When the (11-20) surface of Nb4AlSiC2 (P-6m2) (7.8 Å film) is calculated with r²SCAN, the avg. NN distance r_NN is 2.263 Å, the slab thickness between the outermost nuclei is 6.580 Å and the minimum interatomic distance is 2.056 Å.

When the (001) surface of Ni8Te (I4/mmm) (7.2 Å film) is calculated with r²SCAN, the avg. NN distance r_NN is 2.414 Å, the slab thickness between the outermost nuclei is 6.267 Å and the minimum interatomic distance is 2.378 Å.

We ran HSE on lutetium niobate (001) (C2/m, No. 12) (6.7 Å thick film) and found that its avg. NN distance r_NN is 1.922 Å, its slab thickness between the outermost nuclei is 6.501 Å and its minimum interatomic distance is 1.702 Å.

We ran GGA-PBEsol on ErCo2Si2 (100) (I4/mmm, No. 139) (7.6 Å thick film) and found that its avg. NN distance r_NN is 2.361 Å, its slab thickness between the outermost nuclei is 5.916 Å and its minimum interatomic distance is 2.198 Å.

We ran r²SCAN on NiAg8 (110) (I4/mmm, No. 139) (6.0 Å thick film) and found that its avg. NN distance r_NN is 2.776 Å, its slab thickness between the outermost nuclei is 3.931 Å and its minimum interatomic distance is 2.765 Å.

We ran r²SCAN on AgCu9 (010) (C2/m, No. 12) (3.6 Å thick film) and found that its avg. NN distance r_NN is 2.445 Å, its slab thickness between the outermost nuclei is 2.430 Å and its minimum interatomic distance is 2.416 Å.

We ran HSE on the (010) surface of MgTe2 (Pnnm) (10.6 Å film) and found that its avg. NN distance r_NN is 2.788 Å, its slab thickness between the outermost nuclei is 8.916 Å and its minimum interatomic distance is 2.732 Å.

When YB2C (100) (Pbam, No. 55) (6.7 Å thick film) is calculated with r²SCAN, the avg. NN distance r_NN is 1.811 Å, the slab thickness between the outermost nuclei is 5.790 Å and the minimum interatomic distance is 1.511 Å.

When TaPt (110) (Pmma, No. 51) (9.5 Å thick film) is calculated with r²SCAN, the avg. NN distance r_NN is 2.666 Å, the slab thickness between the outermost nuclei is 8.143 Å and the minimum interatomic distance is 2.606 Å.

When the (11-20) surface of SrAl (R-3m) (6.7 Å film) is calculated with r²SCAN, the avg. NN distance r_NN is 2.956 Å, the slab thickness between the outermost nuclei is 4.562 Å and the minimum interatomic distance is 2.539 Å.

We ran HSE on Sr3CoC3N3 (0001) (P6_3/m, No. 176) (5.3 Å thick film) and found that its avg. NN distance r_NN is 1.689 Å, its slab thickness between the outermost nuclei is 2.766 Å and its minimum interatomic distance is 1.229 Å.

When the (001) surface of Au8AgIn2 (Immm) (11.8 Å film) is calculated with r²SCAN, the avg. NN distance r_NN is 2.809 Å, the slab thickness between the outermost nuclei is 9.904 Å and the minimum interatomic distance is 2.781 Å.